Computed values

[the Wannier-Mott model (on r2SCAN's masses and permittivity)] rock salt zinc sulfide (remark: by the Wannier-Mott model): calculated exciton binding energy Eb accounted for in the optical band gap = 0.03 eV
[the Wannier-Mott model (on r2SCAN's masses and permittivity)] CaIn2Se4 (space group R-3m) (remark: by the Wannier-Mott model): calculated exciton binding energy Eb accounted for in the optical band gap = 0.04 eV
[the Wannier-Mott model (on r2SCAN's masses and permittivity)] rutile tin dioxide (remark: by the Wannier-Mott model): calculated exciton binding energy Eb accounted for in the optical band gap = 0.16 eV